{"compound": "Cd4Fe6O12Sb", "space_group": "Fmm2, #42", "method": "PBE+U", "volume [Å³/atom]": 18.1}
{"compound": "HfN5Ti2Zr2", "space_group": "R-3m, #166", "system": "(0001) biaxial strain, ε = -2.4%", "method": "LDA", "calculated band gap [eV]": 0.00}
{"compound": "alpha-SnO", "space_group": "P4/nmm", "system": "+1.5% biaxial strain in the (001) plane", "method": "LDA", "lowest optical phonon at the zone centre (negative if imaginary) [cm⁻¹]": 117.4}
{"compound": "wurtzite MgTe", "system": "at a pressure of 3 GPa", "method": "r2SCAN+SOC", "calculated smallest direct gap [eV]": 3.248, "expt.": "MgTe (β, wurtzite, P63mc) at ambient pressure: band gap = 3.49 eV (direct)"}
{"compound": "BrCY", "system": "ultrathin sheet", "method": "r2SCAN", "density of states within about 0.2 eV of the Fermi level [states/eV per atom]": 0.259}
{"compound": "Mg14SbSn", "space_group": "Amm2, #38", "system": "(001) biaxial strain, ε = -2.4%", "method": "PBEsol", "volume [Å³/atom]": 22.0}
{"compound": "GaInNSb", "space_group": "P3m1, #156", "system": "(0001) biaxial strain, ε = +0.5%", "method": "PET-OMat-S (machine-learned potential)", "volume [Å³/atom]": 22.6}
{"compound": "Cu3LiO2", "space_group": "R-3m, #166", "method": "PBE", "lowest optical phonon at the zone centre (negative if imaginary) [cm⁻¹]": 73.74}
{"compound": "O6Pb2SnTi", "space_group": "Pmm2, #25", "system": "uniaxially strained by +0.5% along [100]", "method": "PBE", "longest distance from Pb to its first shell of neighbours [Å]": 2.899, "mean transverse strain [%]": -0.312}
{"compound": "AlInN2", "space_group": "R-3m, #166", "method": "PBE", "density [g/cm³]": 6.579, "mean distance to the nearest neighbour [Å]": 2.158, "lattice constant a [Å]": 3.103, "lattice constant c [Å]": 15.42, "mean distance from the N site to its 6 nearest neighbours [Å]": 2.210}
{"compound": "Al2BGaN4", "space_group": "Pm, #6", "method": "PET-OMat-S (machine-learned potential)", "remark": "without LO-TO splitting", "highest zone-center phonon [cm-1]": 915}
{"compound": "rock-salt TiN", "space_group": "Fm-3m", "system": "-0.75% biaxial strain in the (001) plane", "method": "GFN1-xTB (tight binding)", "energy relative to the unstrained cell [meV/atom]": 0.882, "mean in-plane stress, positive in tension [GPa]": -2.975}
{"compound": "AsCo8Sb3", "space_group": "P4mm, #99", "system": "magnetic ordering: ferromagnetic", "method": "PBEsol", "volume [Å³/atom]": 13.6}
{"compound": "C5Nb3Ta2", "space_group": "R-3m, #166", "method": "PET-OMAD-S (machine-learned potential)", "formation energy [eV/atom]": -0.66}
{"compound": "smithsonite (CO3Zn)", "space_group": "R-3c, #167", "system": "at a pressure of 10 GPa", "method": "PBEsol", "electron effective mass [m_e]": 0.72}
{"compound": "CuO", "space_group": "P4_2/mmc, #131", "system": "(001) biaxial strain, ε = +3%", "method": "PBE", "lattice constant a [Å]": 3.047, "lattice constant c [Å]": 5.070, "density [g/cm³]": 5.612, "mean distance to the nearest neighbour [Å]": 1.982, "shortest distance from Cu to its first shell of neighbours [Å]": 1.982, "longest distance from Cu to its first shell of neighbours [Å]": 1.982, "expt.": "unstrained CuO (tenorite, C2/c): density = 6.4 g/cm³"}
{"compound": "Al2NbNi", "space_group": "I-4m2, #119", "system": "(001) biaxial strain, ε = +1.5%", "method": "PBEsol", "density of states within about 0.2 eV of the Fermi level [states/eV per atom]": 0.842, "energy relative to the unstrained cell [meV/atom]": 4.076, "mean in-plane stress, positive in tension [GPa]": 3.050}
{"compound": "WSSe", "space_group": "P3m1", "method": "PBE+D3(BJ)", "volume [Å³/atom]": 18.6}
{"compound": "Ge2Si", "space_group": "P3m1, #156", "system": "uniaxially strained by -1.5% along [11-20]", "method": "GFN1-xTB (tight binding)", "volume [Å³/atom]": 23.3}
{"compound": "Bi2FeO6Ru", "space_group": "R3, #146", "method": "PBEsol", "volume [Å³/atom]": 12.1}
{"compound": "C3N4Nb2Ti5", "space_group": "R3m, #160", "system": "at a pressure of 4 GPa", "method": "PBE", "lattice constant a [Å]": 3.045, "lattice constant c [Å]": 52.55, "density [g/cm³]": 6.105, "mean distance to the nearest neighbour [Å]": 2.143, "shortest distance from N to its first shell of neighbours [Å]": 2.102, "longest distance from N to its first shell of neighbours [Å]": 2.227}
{"compound": "CoNi3Si4", "space_group": "Pm", "method": "PBEsol", "lattice constant a [Å]": 5.140, "lattice constant c [Å]": 5.624, "density [g/cm³]": 6.158, "mean distance to the nearest neighbour [Å]": 2.256, "β of the conventional cell [°]": 90.12}
{"compound": "CdP2S6Zn", "space_group": "C2, #5", "system": "(001) biaxial strain, ε = -2%", "method": "PBE+D3(BJ)", "longest distance from Zn to its first shell of neighbours [Å]": 2.534, "strain normal to the (001) plane [%]": 0.745}
{"compound": "Mo2O11SbTa", "space_group": "R3m, #160", "method": "PET-OMat-S+D3(BJ) (machine-learned potential)", "remark": "without LO-TO splitting", "highest zone-center phonon [cm-1]": 1003}